Computed values

Formula, Symmetry, Functional, Drude plasma energy ħΩ_p [eV], Root-mean-square Fermi velocity [×10⁵ m/s], ρλ [×10⁻¹⁶ Ω m²], min. plasma freq. [eV], Largest principal value of ωp [eV], Product of resistivity and electron mean free path along the most favourable axis [×10⁻¹⁶ Ω m²]
Pt₃In₂As, Cmcm, DFT-r2SCAN, 4.90, 7.14, 15.8, 4.61, 5.04, 14.7